First-principles data

Calculations on a vacuum-separated Hf0.5Zr0.5O2 (110) slab containing 4 cation planes and constructed from the tetragonal structure (space group P42/nmc) (indexed on a 3.6 × 3.6 × 5.2 Å cell, Hf and Zr in alternate planes, bare, held to its symmetry) with r²SCAN+rVV10 (remark: not checked against measurements; keeps its phase only while its symmetry is held; the k-mesh can miss a band edge) yield a χ (bulk CBM, two-surface average) of 3.51 eV.
With one-shot HSE06 on r²SCAN+rVV10 orbitals and geometries, we obtain for an isolated slab with 8 metal-atom layers built from bulk ferroelectric Pca21 ZrO2 in the (101) orientation (polar axis c, at +1.5% biaxial strain, with 1 × (OH⁻ added on the positive face and H⁺ added on the negative face) per 38 Å² cell) (remark: not checked against measurements; sensitive to the arrangement of H; the k-mesh can miss a band edge) an electron affinity χ of the positively poled surface, referenced to the bulk conduction band minimum of 2.62 eV and an electron affinity of the P− face measured from the bulk E_C of 1.18 eV.
Calculations on an isolated slab with 8 metal-atom layers built from bulk P21/c HfO2 in the (110) orientation (with 3 × (O added as a peroxide) on each face per 38 Å² cell) with one-shot HSE06 on r²SCAN+rVV10 orbitals and geometries (remark: not checked against measurements; the k-mesh can miss a band edge) yield a χ (bulk CBM, two-surface average) of 2.97 eV.
Calculations on a free-standing (110) film of 5 cation layers cut from zinc blende (F-43m) ZnO (indexed on a 4.5 × 4.5 × 4.5 Å cell, bare) with r²SCAN+rVV10 (remark: not checked against measurements; the k-mesh can miss a band edge) yield a χ (bulk CBM, two-surface average) of 5.20 eV.
With one-shot HSE06 on r²SCAN+rVV10 orbitals and geometries, we obtain for I41/amd TiO2 (anatase) as a freestanding (110) slab 12 cation layers thick (with 1 H2O taken up on each face per 25 Å² cell) (remark: not checked against measurements; sensitive to the arrangement of H; one-shot gaps come out too wide in this compound; the k-mesh can miss a band edge) a χ (bulk CBM, two-surface average) of 4.50 eV.
With r²SCAN+rVV10, we obtain for an unsupported MgO(110) film (NaCl structure, Fm-3m, 12 cation layers) (bare) (remark: not checked against measurements; the k-mesh can miss a band edge) a χ (bulk CBM, two-surface average) of 0.09 eV.
Calculations on a freestanding Al2O3 thin film with (001) surfaces and 5 cation layers derived from the bulk θ structure (C2/m) (indexed on a 11.8 × 2.9 × 5.6 Å cell, bare) with one-shot HSE06 on r²SCAN+rVV10 orbitals and geometries (remark: not checked against measurements; the k-mesh can miss a band edge) yield an electron affinity from the bulk band edge for the surface with the higher vacuum level of 2.83 eV and an electron affinity χ of the lower-E_vac face, referenced to the bulk conduction band minimum of 2.49 eV.
With one-shot HSE06 on r²SCAN+rVV10 orbitals and geometries, we obtain for a free-standing (0001) film of 4 cation layers cut from hexagonal (P-3m1) La2O3 (indexed on a 3.9 × 3.9 × 6.1 Å cell, in-plane lattice relaxed, with areas as cut, bare) (remark: not checked against measurements; the k-mesh can miss a band edge) a χ (bulk CBM, two-surface average) of 1.02 eV.